Simulation summary

A (110) slab of Ni<sub>2</sub>W [Immm, orthorhombic] (4.2 Å slab) was studied in DFT (r2SCAN), where its density of states within about 0.2 eV of the Fermi level equals 0.928 states/eV per atom.
Within DFT-LDA, CaGa<sub>5</sub>Sc<sub>4</sub> [P4/mmm, tetragonal] is found to have a density of states within about 0.2 eV of the Fermi level of 0.533 states/eV per atom.
Within DFT-LDA, a (010) slab of GaLa<sub>2</sub>Pt [P2<sub>1</sub>/m, monoclinic] (13.0 Å slab) is found to have a density of states within about 0.2 eV of the Fermi level of 1.073 states/eV per atom.
PtSrZn [P6<sub>3</sub>/mmc, hexagonal] was studied in hybrid DFT (HSE06), where its density of states within about 0.2 eV of the Fermi level equals 0.311 states/eV per atom.
The (001) surface of TiCuSb [I4/mmm] (13.4 Å film) was studied in DFT (PBEsol), where its density of states within about 0.2 eV of the Fermi level equals 0.702 states/eV per atom.
Within hybrid DFT (HSE06), a (110) slab of GaGeMn<sub>2</sub> [I4mm, tetragonal] (3.8 Å slab) is found to have a density of states within about 0.2 eV of the Fermi level of 0.320 states/eV per atom, a spin polarisation near the Fermi level of 15.95 % and a largest spin moment on one atom of 4.267 μB.
Within DFT (PBEsol), a (100) slab of CuLaNiSi<sub>2</sub> [I-4m2, tetragonal] (4.1 Å slab) (remark: doubtful) is found to have a density of states within about 0.2 eV of the Fermi level of 0.681 states/eV per atom.
Mo<sub>3</sub>NbW [I4mm, tetragonal] was studied in DFT (r2SCAN), where its density of states within about 0.2 eV of the Fermi level equals 0.426 states/eV per atom.
Within HISS, Al<sub>3</sub>Co<sub>2</sub>Pt [P4/mmm, tetragonal] is found to have a density of states within about 0.2 eV of the Fermi level of 0.168 states/eV per atom.
A (110) slab of Al<sub>3</sub>Zn [P4/mmm, tetragonal] (10.0 Å slab) was studied in DFT (r2SCAN) (remark: doubtful), where its density of states within about 0.2 eV of the Fermi level equals 0.320 states/eV per atom.
A (0001) slab of Sn<sub>2</sub>V [P6<sub>4</sub>22, hexagonal] (4.9 Å slab) was studied in hybrid DFT (HSE06), where its density of states within about 0.2 eV of the Fermi level equals 0.451 states/eV per atom, its spin polarisation near the Fermi level equals -6.87 % and its largest spin moment on one atom equals 3.038 μB.
Cl<sub>3</sub>Pu [P6<sub>3</sub>/m, hexagonal] was studied in hybrid DFT (HSE06) (remark: doubtful), where its density of states within about 0.2 eV of the Fermi level equals 0.730 states/eV per atom and its spin polarisation near the Fermi level equals 100 %.
ordered Mg<sub>0.8</sub>Zn<sub>0.2</sub>Cu [P4/mmm, tetragonal] was studied in HSEsol, where its density of states within about 0.2 eV of the Fermi level equals 0.228 states/eV per atom.
Within DFT (PBEsol), the (010) surface of CsKPt2O4 [Amm2] (5.1 Å film) (remark: doubtful) is found to have a density of states within about 0.2 eV of the Fermi level of 0.512 states/eV per atom.
A (10-10) slab of CGaMnTi [P6<sub>3</sub>mc, hexagonal] (12.8 Å slab) was studied in DFT (r2SCAN), where its density of states within about 0.2 eV of the Fermi level equals 0.524 states/eV per atom, its spin polarisation near the Fermi level equals 26.70 % and its largest spin moment on one atom equals 3.333 μB.
A (100) slab of Mo<sub>3</sub>Ti<sub>2</sub> [C2/m, monoclinic] (19.0 Å slab) was studied in r2SCAN+rVV10, where its density of states within about 0.2 eV of the Fermi level equals 0.981 states/eV per atom.
A (110) slab of AuGaZr [Pnma, orthorhombic] (5.2 Å slab) was studied in DFT (PBEsol), where its density of states within about 0.2 eV of the Fermi level equals 0.581 states/eV per atom.
Within r2SCAN+SOC, a (110) slab of Mg<sub>2</sub>SrY [P4/mmm, tetragonal] (5.6 Å slab) is found to have a density of states within about 0.2 eV of the Fermi level of 0.927 states/eV per atom.
Within DFT-LDA, a (0001) slab of Pt<sub>3</sub>U [P6<sub>3</sub>/mmc, hexagonal] (7.4 Å slab) is found to have a density of states within about 0.2 eV of the Fermi level of 1.991 states/eV per atom, a spin polarisation near the Fermi level of 83.37 % and a largest spin moment on one atom of 1.572 μB.
Within DFT-LDA, a (11-20) slab of AlBaPdZn [R3m, rhombohedral] (6.5 Å slab) is found to have a density of states within about 0.2 eV of the Fermi level of 0.486 states/eV per atom.
A (0001) film of Rh2Ni3 (about 10 Å thick ({111} on the underlying cubic axes), with Pt for the outermost Ni) was studied in DFT-LDA, where its density of states within about 0.2 eV of the Fermi level equals 1.516 states/eV per atom.
Within DFT (r2SCAN), the (100) surface of LaRu2SiAs [I4mm] (8.4 Å film) is found to have a density of states within about 0.2 eV of the Fermi level of 0.457 states/eV per atom.
The (11-20) surface of YCuSi [P63/mmc] (6.1 Å film) was studied in DFT-LDA, where its density of states within about 0.2 eV of the Fermi level equals 0.865 states/eV per atom.
A (10-10) slab of ordered InP<sub>0.5</sub>Sb<sub>0.5</sub> [P-3m1, trigonal] (3.4 Å slab) was studied in hybrid DFT (HSE06) (remark: doubtful), where its density of states within about 0.2 eV of the Fermi level equals 0.249 states/eV per atom.
AlMoTiW [F-43m, cubic] was studied in rev-vdW-DF2, where its density of states within about 0.2 eV of the Fermi level equals 1.104 states/eV per atom and its mean Fermi velocity equals 2.539 10⁵ m/s.
Within hybrid DFT (HSE06), a (10-10) slab of CuFe<sub>3</sub>Sc<sub>2</sub> [P6<sub>3</sub>/mmc, hexagonal] (8.3 Å slab) is found to have a density of states within about 0.2 eV of the Fermi level of 0.400 states/eV per atom, a spin polarisation near the Fermi level of -10.26 % and a largest spin moment on one atom of 3.145 μB.
Within optB88-vdW, a (010) slab of FeIr<sub>4</sub>Rh<sub>3</sub> [C2/m, monoclinic] (5.4 Å slab) is found to have a density of states within about 0.2 eV of the Fermi level of 1.656 states/eV per atom, a spin polarisation near the Fermi level of -1.01 % and a largest spin moment on one atom of 3.020 μB.
Within WC, a film, in (001) orientation, of CoHf<sub>2</sub>Ni<sub>6</sub> (about 12 Å thick, orientation given in the ordered crystal's axes, with platinum in place of the outermost nickel) is found to have a density of states within about 0.2 eV of the Fermi level of 0.991 states/eV per atom, a spin polarisation near the Fermi level of -22.07 % and a largest spin moment on one atom of 0.849 μB.
Within r2SCAN+SOC, CaPtSn [P-62m] is found to have a density of states within about 0.2 eV of the Fermi level of 0.404 states/eV per atom.
A (10-10) slab of BaPt<sub>3</sub> [R-3m, rhombohedral] (3.9 Å slab) was studied in DFT (PBEsol), where its density of states within about 0.2 eV of the Fermi level equals 0.796 states/eV per atom.
Within DFT (PBEsol), PdPtScZn [I-4m2, tetragonal] is found to have a density of states within about 0.2 eV of the Fermi level of 0.338 states/eV per atom and a mean Fermi velocity of 6.270 10⁵ m/s.
Within DFT (r2SCAN), Ga<sub>2</sub>NbV<sub>2</sub> [C2/m, monoclinic] is found to have a density of states within about 0.2 eV of the Fermi level of 0.518 states/eV per atom.